DFT results

compound  case  method  shortest N(adsorbate)-In(surface) bond length [Å]  shortest Zr(adsorbate)-O(surface) bond length [Å]  maximum change in Zr–N bond length upon adsorption [Å]  maximum change in Zr–C bond length upon adsorption [Å]  maximum change in C–N bond length upon adsorption [Å]
ZrCp(NMe2)3 adsorbed on bare bixbyite In2O3(111)  coverage 0.56 per nm², intact  r2SCAN+rVV10  2.31  2.23  0.231  0.095  0.023